Simulation summary

Crystal  Symmetry  System  Functional  Remark  Ionisation energy [eV]  experimental value
1T-tin diselenide  P-3m1, no. 164  two-dimensional structure, 3 layers  PBEsol+D3(BJ)+SOC  -  5.9  -
InN  -  (10-10) film, about 12 Å thick, with B for the outermost In  PBEsol  -  5.5  -
trigonal SnSi5  P3m1, no. 156  (11-20)-oriented surface, 7.9 Å film, hydrogen-capped  HSE06  -  5.1  -
rutile SnO2  P42/mnm  (100) surface, 7.2 Å film  PBE+D3(BJ)  -  8.0  SnO2 (P42/mnm): ionisation energy = 8.6 eV
WSeS  C2/m  sheet, 1 layer  r2SCAN+D3(BJ)-ATM  -  5.6  -
hexagonal sodium antimonide  P63/mmc, no. 194  (0001)-oriented surface, 14.2 Å film  HSE06  -  3.2  Na3Sb (P63/mmc): ionisation energy = 3.1 eV (film, effective photoemission threshold of photocathode)
monoclinic Na2Be2O3  P21/c, no. 14  (001)-oriented surface, 7.4 Å film  HSE06@PBE  -  6.0  -
tetragonal Ga3AsSb2  I-4m2, no. 119  (100)-oriented surface, 6.3 Å film  rSCAN  -  4.8  -
LiCl (lithium chloride)  -  (10-10) thin film, about 14 Å thick, with F for the outermost Cl  PBEsol  -  7.0  -
monoclinic SnPtS2Se2  P2/m, no. 10  two-dimensional structure, 1 layer  HSE06@PBE  -  6.5  -
low cristobalite (silica)  -  (100)-oriented surface, 5.0 Å film  PBE  -  8.8  SiO2 (amorphous): ionisation energy = 9.4 eV
CuPt-ordered InGaSb2  -  (11-20)-oriented surface, 8.9 Å film  PBE  -  4.5  -
wurtzite SiGe  -  (10-10)-oriented surface, 16.9 Å film, hydrogen-capped  PBEsol  -  4.3  -
galena (PbS)  Fm-3m  (001) surface, 11.8 Å film  LAK  -  4.6  PbS (Fm-3m): ionisation energy = 5 eV (photoemission threshold)
trigonal GeS2 (germanium disulfide)  P3221, no. 154  (0001)-oriented surface, 9.2 Å film  LDA  -  6.8  -
AlGa3Te2SeS  -  sheet  PBEsol  doubtful  5.4  -
Bi2Sb2SeTe5  -  two-dimensional structure  PBE  doubtful  5.2  -
Mo2SeTe3  Pmn21  sheet, 2 layers  r2SCAN+rVV10  doubtful  4.7  -
hexagonal NaSrP  P-62m, no. 189  (10-10)-oriented surface, 6.7 Å film  PBE  -  2.8  -
ZnSiO3  C2/m  (001) surface, 11.0 Å film  LDA  -  8.0  -
trigonal MgZnO2  P3m1, no. 156  (11-20)-oriented surface, 4.9 Å film  LDA  -  6.0  -
HfO2  P42/nmc  (100) surface, 8.9 Å film  r²SCAN  -  5.3  -
monoclinic WMo2S6  Cm, no. 8  two-dimensional structure, 1 layer  PBE  -  5.8  -
monoclinic BiSb3Se3Te3  Cm, no. 8  (010)-oriented surface, 8.3 Å film  r²SCAN  -  5.1  -